DFT results

Calculations on InAlN2 (space group Pmc21) with r²SCAN yield a mean linear thermal expansion at 300 K of 3.7 ppm/K, a mean linear thermal expansion from 300 to 1000 K of 5.3 ppm/K, a fully quasi harmonic thermal expansion at 300 K of 3.7 ppm/K, a mean Gruneisen parameter at 300 K of 0.82, a thermal pressure at 300 K of 1.9 MPa/K and a zero point swelling of 0.70 % of volume.